Computed values

Calculations on N-site Ru in N1 Ta1 (P-62m) (element-rich limits at μ$_{i}$ = μ$_{i}$(pure element) or where a vacancy formation energy reaches zero, other compounds neglected) with optB86b-vdW on r2SCAN geometries (remark: not checked against measurements; may not be converged with the cell's size) yield a heat of solution of bulk ruthenium at the Ta-rich limit of 5.15 eV and a heat of solution of bulk ruthenium at the N-rich limit of 7.83 eV.
Calculations on the reaction Ru(EtCp)(dmpd)* + O* → Ru(cyclo[C(CH2CH2)CHCHCHCH])(dmpd)* + OH* on Ru(10-11) (dmpd: 2,4-dimethylpentadienyl) with harmonic transition-state theory on rev-vdW-DF2 (remark: this method missed its lab check on barriers; an adsorbate's ring lies on the surface, and has nearly left its metal) yield a log10 of the reverse reaction rate per site in s⁻¹ at unit coverages and 300 °C of -24.6.
With harmonic transition-state theory on RPBE//rev-vdW-DF2, we obtain for the elementary step CHCHCHCCHCH* + O* → CHCHCCHCHC* + OH* on Rh(100) a log10 of the forward rate constant in s⁻¹ at 200 °C, per site at unit coverages of 6.6, a log10 of the forward rate constant in s⁻¹ at 300 °C, per site at unit coverages of 7.6, a log10 of the forward rate constant in s⁻¹ at 400 °C, per site at unit coverages of 8.3 and a log10 of the reverse reaction rate per site in s⁻¹ at unit coverages and 300 °C of 5.3.
With binary-encounter-Bethe (BEB) theory on G0W0 levels//ωB97X-D3(BJ), we obtain for gaseous GaH3(OMe2) (name: (dimethyl ether)trihydridogallium) (remark: not checked against measurements) a total EI cross section (12 eV) of 0.519 Å², a total EI cross section (15 eV) of 1.69 Å², a total EI cross section (20 eV) of 4.25 Å², a total EI cross section (30 eV) of 8.08 Å², a total EI cross section (50 eV) of 11.3 Å² and a total EI cross section (70 eV) of 12.0 Å².
Calculations on a substitutional Au impurity paired with a substitutional Bi impurity in c-Si (charge +1, spin 3/2, about C3v symmetry, nucleus: Si with 4 Si at 2.35 to 2.36 Å, 5.92 Å from the atom with the most spin, mean of 6 alike) with DFT-HSE06 (remark: the ground state is unsure; the isotropic part lacks core polarization) yield an A$_{iso}$(²⁹Si) of -5.68 MHz and an axial component b of the ²⁹Si hyperfine tensor (A∥ = a + 2b) of -1.50 MHz.
Calculations on hydrogen interstitial (H_i) in amorphous Sn-Zn oxide with Sn:Zn = 1:1 (18 sampled electron trap sites, E$_{F}$ at the CBM) with DD-PBE0 (remark: a learned potential made the glass; not checked against measurements) yield a sites stable in the +1 charge state, as a share of all sites of 94 % and a sites stable in the -1 charge state, as a share of all sites of 6 %.
With r2SCAN with semicore states, we obtain for a Ga atom (bonded to 6 O at 1.95 to 2.15 Å) in non-crystalline In-Ga oxide of metal composition In:Ga = 1:5 (defect-free, melt-quenched sample 8) (remark: such values missed their lab check; a learned potential made the glass) a nuclear quadrupole coupling constant C_Q of ⁷¹Ga of -8.4 MHz.
Calculations on the reaction Si-CH3 + HBr → Si-Br + CH4 of one molecule with one Si-CH3 bond in carbon-doped oxide (SiCOH) with one CH3 per Si (amorphous Si$_{22}$C$_{22}$O$_{33}$H$_{66}$ model) (average of 3 typical bonds) with rev-vdW-DF2 on r2SCAN+rVV10 geometries (remark: barely checked against measurements; the glass is a bond-switching model; probably about 0.2 eV too low, to judge by coupled cluster on molecules) yield an E$_{TS}$ (vs. free gas + empty glass) of 1.56 eV and an energy barrier relative to the most stable pre-reaction complex at the bond of 1.78 eV.
Calculations on Ge on Zr's site next to Hf on Zr's site in monoclinic ZrO2 (P21/c) (charge 0, atom: O with 1 Ge at 1.86 Å, 1 Zr at 2.08 Å and 1 Hf at 2.17 Å, 1.9 Å from the defect) with r2SCAN ΔSCF (remark: such values missed their lab check) yield an O 1s XPS chemical shift vs. the equivalent site in the defect-free crystal of 0.31 eV, an O 1s core-level binding energy shift relative to the average over O sites in the perfect crystal of 0.09 eV, an initial-state O 1s binding-energy shift with respect to the corresponding site in the pristine crystal of 0.23 eV and a core-hole screening component of the oxygen 1s XPS chemical shift vs. the same crystallographic site in the defect-free crystal of 0.08 eV.
With B3LYP-D4/C-PCM, we obtain for the first transition state in the aqueous cleavage of the Si-O bond of Si(OH)3-OAs(OH)2 (a cluster model of arsenic-doped oxide) by HF2⁻ with NH4⁺ (3 further explicit waters, etchant at 1 mol/L, its parts already together, associative path; at this point: Si-F forms) a length of the Si–O bond to the leaving group of 1.646 Å, an imag. freq. (abs. value) of 163 1/cm, a r(Si–F, forming) of 2.188 Å and an entering group–reaction centre–leaving group angle of 82 deg.
With DFT-HSE06, we obtain for a Si vacancy with added H near the interface of nitrided SiO2 on 4H-SiC(11-20) (2.2 Å on the 4H-SiC side of interface 1) (remark: one site in one model; the defect moves or rebonds away from this site; the passivant doesn't stay bonded at the defect; its rebonding leaves an atom further out short of a bond; its depth differs with its charge; not checked against measurements) a binding energy (positive if bound) relative to interstitial H 6.8 Å into the 4H-SiC, Fermi level at the VBM of 4H-SiC of 1.51 eV.
With HSE06 at r2SCAN's lattice, we obtain for F-site O paired with Ca-site Y in cubic CaF$_{2}$ (charge 0, C3v symmetry, local vibrational mode: the highest of 2, mainly a stretch of Y-O) a ν$_{harm}$ of 571 1/cm.
With DFT-r2SCAN, we obtain for PdSi (Pnma) (MnP-type structure, axes b < a < c, in tension along [100], other stresses relaxed) (remark: past the first instability in r2SCAN) a true stress at 15% tensile strain of 13.6 GPa, a true stress at 17.5% tensile strain of 14.7 GPa and a true stress at 20% tensile strain of 14.3 GPa.
Calculations on a struck Al lattice atom in Al1 F3 (α-AlF$_{3}$, 6 F neighbours, 176-atom supercell at 0 K, PKA direction [-0.28 1 -0.72 -0.28], 24° from the closest bond direction, impact parameter 0.8 Å with the F atom 1.6 Å ahead, single trajectory at E$_{PKA}$ = 74 eV) with r2SCAN molecular dynamics yield a potential energy relative to the perfect crystal at 3.43 fs of 12.50 eV, a potential energy relative to the perfect crystal at 4.96 fs of 20.89 eV, a potential energy relative to the perfect crystal at 7.29 fs of 13.14 eV, a potential energy relative to the perfect crystal at 10.62 fs of 24.17 eV, a potential energy relative to the perfect crystal at 16.15 fs of 23.46 eV and a potential energy relative to the perfect crystal at 24.46 fs of 31.35 eV.
Calculations on a shorted MIM structure with nickel-terminated NiAl(001) plates and a (001)-oriented P4mm PbTiO$_{3}$ insulator (16 cation planes thick, TiO$_{2}$ bottom and PbO top terminations, NiAl electrodes in the CsCl structure coherently strained to the film, atomically sharp monodomain model, upward polarization (toward the top interface)) with r2SCAN+rVV10 (remark: the same calculation in HSE06 missed its lab check) yield an n-type SBH (polarization away from the interface) of 1.03 eV, an n-type Schottky barrier with polarisation pointing towards the interface of 0.46 eV, a p-type Schottky barrier with polarisation pointing away from the interface of 1.00 eV and a hole SBH at the interface on the head side of the polarization vector of 1.56 eV.
With DD-PBE0 on HSE06 geometries, we obtain for Ga-site Fe paired with Ga-site Li in wurtzite GaN (P6$_{3}$mc) (charge -2, spin 5/2, about Cs symmetry, nucleus: Ga with 4 N at 1.88 to 1.98 Å, 3.15 Å from the atom with the most spin, mean of 2 alike) (remark: the isotropic part lacks core polarization) an isotropic hf interaction constant a of ⁶⁹Ga of 6.47 MHz and an anisotropic part (A∥ − a$_{iso}$)/2 of the ⁶⁹Ga hyperfine interaction of 0.88 MHz.